| compound | space group | functional | result | measured |
|---|---|---|---|---|
| NaSr2Ta3O9 | P-3m1 | DFT (r2SCAN) | shear modulus of elasticity 102 GPa; Young's modulus E 262 GPa | - |
| Sc3MgCo8 | R3m | DFT (r2SCAN) | density ρ 6.42 g/cm^3; energy above the convex hull of competing phases 0 meV atom⁻¹; cohesive energy 4.52 eV per atom; DOS(EF) 1.07 per eV per atom | - |
| rhombohedral ZnHfO3 | No. 167 | hybrid DFT (HSE06) | computed band-gap energy 5.25 eV | - |
| chalcopyrite ZnGeAs2 | - | DFT (r2SCAN) | density ρ 5.30 g/cm^3; energy above the convex hull of competing phases -61 meV atom⁻¹; cohesive energy 3.00 eV per atom | density = 5.26 g/cm³ (298 K, pycnometry) |